| Crystal | Space group | System | Method | Remark | Result |
|---|---|---|---|---|---|
| MoAs2 | C2/m, monoclinic | - | DFT-PBEsol | without LO-TO splitting | highest optical phonon frequency at Γ 308 1/cm |
| AlB2P3 | P3m1 | at 12 GPa | r2SCAN+D3(BJ)-ATM | - | cell volume per atom 13.2 Å3/atom |
| Ag3NiCu2Sn2 | Amm2 | - | DFT-PBEsol | - | density of states N(E) averaged over approximately E_F ± 0.2 eV 0.400 states/eV per atom; shear modulus (VRH average) 31.00 GPa; Young's modulus E in the Hill approximation 85.68 GPa; ν_H 0.382; longitudinal wave velocity of the polycrystalline aggregate 4.069 km/s; aggregate shear-wave velocity V_S 1.779 km/s |
| Mg4SrS5 | C2/m, monoclinic | - | DFT-PBEsol | without LO-TO splitting | highest optical phonon frequency at Γ 318 1/cm |